Simulation summary

Crystal  Symmetry  Theory  Remark  Result
IrLa4Sb  #11  r2SCAN meta-GGA  -  DOS at the Fermi level 0.84 per eV per atom
Sc3PdAu2In3  P-62m  r2SCAN meta-GGA  -  density of states at the Fermi energy including spin-orbit interaction 0.36 per eV per atom
L-Mg2NF  -  r2SCAN meta-GGA  -  energy offset between the first and second valence bands 0.50 eV
C20H32MnN6O12  P-1  r2SCAN+rVV10  -  absolute difference between majority- and minority-spin VBM energies 1.78 eV; opposite-spin conduction band edge above the CBM 0.02 eV
La5SrF17  #8  r2SCAN meta-GGA  -  formation enthalpy -4.45 eV per atom
Sn2Pt9Y  #123  r2SCAN meta-GGA  -  shear modulus μ 66.8 GPa; E 181 GPa; ν 0.36; density 17.4 g/cc; B 208 GPa; elastic anisotropy index Aᵁ 0.35
KO2F2  #12  r2SCAN+rVV10  -  average volume per atom 16.0 Å³ per atom
InZn2Sc  #63  r2SCAN meta-GGA  elastically unstable  elastic modulus c44 7.7 GPa; elastic modulus c55 26.5 GPa; elastic modulus c66 -11.4 GPa